When BCl3 adsorbed on bare Ni(111) (coverage 1.20 per nm², reacted: split into BCl2 (on Ni) and Cl (on Ni), 1 B-Cl bond opened) is calculated with r²SCAN+rVV10 (remark: this method missed its lab check; other products may be lower), the energy change on reactive adsorption of the gas-phase molecule (negative if exothermic) is -2.27 eV.

When an O atom (bonded to 4 In at 2.13 to 2.44 Å) in amorphous In-Ga-Zn oxide (In:Ga:Zn = 10:1:1) (defect-free, quenched sample 1) is calculated with r²SCAN with semicore states (remark: such values missed their lab check; a learned potential made the glass), the NQCC C_Q for ¹⁷O is 1.68 MHz.

When Co(0001) with 25% of its top-layer atoms replaced by Ir is calculated with r²SCAN+rVV10 (remark: the added element's arrangement is assumed), the E_vac − EF is 5.3 eV.

When the reaction Si-O + H2 → Si-H + H-O of one molecule with one Si-O bond in Si2N2O glass (one bond selected for low ETS, r = 1.64 Å, θ(Si–O–Si) = 115°, nearest neighbors of attacked Si: 1 O and 3 N, of leaving O: 2 Si) is calculated with r²SCAN+rVV10 (remark: barely checked against measurements; a learned potential made the glass; probably about 0.2 eV too low, to judge by coupled cluster on molecules; the attacked bond doesn't fully break), the energy of the transition state with respect to the separated reactants (free molecule and glass) is 1.66 eV and the ΔE‡ relative to the molecule's lowest minimum beside the bond is 1.66 eV.

When an O atom (bonded to 2 In and 2 Zn at 2.00 to 2.21 Å) in amorphous InGaZnO4 generated with a cooling rate of 3 K/ps (defect-free quenched configuration #3) is calculated with LAK on r²SCAN geometries (remark: such values missed their lab check; a learned potential made the glass), the NQCC C_Q for ¹⁷O is 2.86 MHz.

When an isolated pair of neutral Ca and Sn atoms (lowest electronic state found, spin-unrestricted) is calculated with scalar-relativistic r²SCAN, the ⟨S²⟩ at 2 Å is 2.01, the ⟨S²⟩ at 2.2 Å is 2.01, the ⟨S²⟩ at 2.4 Å is 2.41 and the ⟨S²⟩ at 2.6 Å is 2.43.

We ran rev-vdW-DF2 on an ordered monolayer of the phosphonic acid C8H19O3P (R-PO(OH)2 → RPO3H* + ½ H2, R = octyl) on unmodified gold (111) (remark: not checked against measurements; without the herringbone reconstruction; a small difference, which magnifies errors) and found that its ΔE per added molecule (3.43 → 3.92 molecules/nm², ΔE < 0 favorable) is -0.9 eV and its ΔE per added molecule (3.92 → 4.58 molecules/nm², ΔE < 0 favorable) is -1.3 eV.

When gaseous BrCl (name: bromine monochloride) is calculated with ωB97M-V//ωB97X-D3(BJ) (remark: not checked against measurements), the IP_vert is 10.88 eV, the ionization energy (adiabatic) is 10.79 eV, the vertical electron affinity is 1.04 eV and the adiabatic electron affinity (EA_a) is 2.54 eV.

We ran r²SCAN with a full core hole on an O atom (neighbours In at 2.04 Å (which has 5 O), In at 2.06 Å (6 O), In at 2.06 Å (5 O)) in In2O3 in the amorphous phase (melt-quench model no. 2, without defects, 1 eV smearing, energy calibration from the experimental ZnO peak position) (remark: such values missed their lab check; a learned potential made the glass) and found that its onset energy of the oxygen K-edge NEXAFS spectrum at the 0.25 Mb level is 531.41 eV, its center of gravity of the O K-edge absorption from 528 to 548 eV is 538.17 eV, its position of the 1st of 3 absorption peaks at the O K edge is 533.0 eV, its O K-edge absorption peak energy (2nd of 3 peaks) is 535.8 eV and its hν at O K-edge XAS peak 3 of 3 is 537.4 eV.

We ran GGA-PBEsol on La3Pt4Zn4 (Immm, No. 71) (r2SCAN-relaxed structure, a < b < c) and found that its a-axis ρ₀λ figure of merit in the constant-mean-free-path approximation is 13.5 ×10⁻¹⁶ Ω m², its (ρ₀λ)_b, constant mean free path is 18.4 ×10⁻¹⁶ Ω m², its resistivity–mean free path product for transport along c, constant-λ approximation is 27.3 ×10⁻¹⁶ Ω m² and its ρλ (constant λ, from direction-averaged σ) is 18.2 ×10⁻¹⁶ Ω m².

We ran ωB97M-V//ωB97X-D3(BJ) on gaseous GaBr3(thf) (name: tribromo(tetrahydrofuran)gallium) and found that its Br 4p character of the excess-electron orbital in the fragmented anion is 40 %, its Ga 4s character of the excess-electron orbital in the fragmented anion is 34 %, its Ga 4p character of the excess-electron orbital in the fragmented anion is 19 %, its fraction of the fragmented anion's excess-electron orbital lying outside the occupied free-atom shells is 6 % and its r.m.s. radius of the captured electron's orbital in the anion after dissociation is 2.2 Å.

When a full inhibitor layer of CF3C2H4SH (bound by CF3C2H4SH → C3H4SF3* + ½ H2) on bare Ru(0001) slab (1.57 nm² surface unit cell, packing density 5.7 molecules/nm²) is calculated with r²SCAN+rVV10, the mean interatomic distance of the S-Ru bonds to the surface is 2.38 Å, the mean fragment charge (Bader) for the largest adsorbed piece of a molecule is -0.35 e and the difference in cell dipole moment, inhibited minus uninhibited surface (positive if its positive end points outward) is -0.13 e Å.

We ran LAK on r²SCAN+rVV10 geometries on 2H-phase WS2 (P63/mmc) with 1.56% N-for-S substitution (dopant concentration 5.7×10²⁰ cm⁻³) (layered bulk crystal, periodic neutral dopants, pristine r2SCAN+rVV10 cell, no SOC) (remark: not checked against measurements) and found that its p/NA is 1.

When an In atom (bonded to 6 O at 2.06 to 2.54 Å) in amorphous In-Ga-O with In:Ga = 1:5 (defect-free quenched configuration #1) is calculated with r²SCAN (remark: such values missed their lab check, which had only other elements; a learned potential made the glass), the quadrupole coupling constant C_Q of ¹¹⁵In is -253 MHz and the η (EFG) is 0.19.

We ran ωB97M-V//ωB97X-D3(BJ) on the gas-phase dissociation Zr(CH2SiMe3)Cl3⁺ (rearranged) → ZrCl3 + CH2SiMe3⁺ (rearranged) (remark: not checked against measurements) and found that its E_diss at 0 K is 0.60 eV.

When LaRuGe (P4/nmm) (r2SCAN structure) is calculated with PBEsol + Boltzmann transport with a constant mean free path (remark: not checked against measurements), the transverse orbital magnetoresistance ratio averaged over three axes for field times mean free path of 100 T nm is 0.89 %, the transverse orbital magnetoresistance ratio averaged over three axes for field times mean free path of 1000 T nm is 28 %, the longitudinal orbital magnetoresistance Δρ/ρ at Bℓ = 100 T nm, averaged over three axes is 0.70 % and the longitudinal orbital magnetoresistance Δρ/ρ at Bℓ = 1000 T nm, averaged over three axes is 15 %.